First-principles data

With r2SCAN+rVV10, we obtain for a freestanding rutile-type TiO2 (P42/mnm) nanosheet with (100) faces and a thickness of 6 cation layers (p(2×2), both faces with 1 O replaced by 2 Cl apiece, per 54 Å² cell) (remark: not checked against measurements; these methods wrongly put other TiO2 phases below rutile) an energy relative to the bulk rutile (P42/mnm) phase and free HCl and H2O at 0 K of 253.9 meV per cation.